DFT results

TlC2O2 in #2 | r2SCAN+rVV10 | ΔE_f: -0.67 eV atom⁻¹
CrMoO6 in #5 | r2SCAN+rVV10 | total magnetic moment per atom: 0.00 μ_B/atom
YbPb2 in #65 | r2SCAN | ΔE_f: -0.47 eV atom⁻¹
Zn2ScInS4 in #166 | r2SCAN+rVV10 | ΔE_f: -1.20 eV atom⁻¹